Calculated properties

Formula, Space group, System, Method, Remark, Specific surface energy [J/m^2]
orthorhombic La2O5Zr(001) surface, No. 62, -, r2SCAN+rVV10, -, 1.12
orthorhombic MoW(001) surface, No. 65, -, GGA-PBEsol, -, 3.35
monoclinic Au2La5(111) surface, No. 15, -, r²SCAN, perhaps lowered by a distortion, 0.86
cubic scandium dodecaboride (ScB12), No. 225, (311) slab, r2SCAN+rVV10, -, 3.15
cubic Br6Cs2KSb(110) surface, No. 225, -, r2SCAN+rVV10, perhaps lowered by a distortion, 0.19
hexagonal AlInO3(21-30) surface, No. 194, -, r²SCAN, -, 1.44
NdGaO3, Pnma, (001) surface, r²SCAN, -, 1.51
monoclinic Fe2O5P(001) surface, No. 15, -, r²SCAN, -, 0.90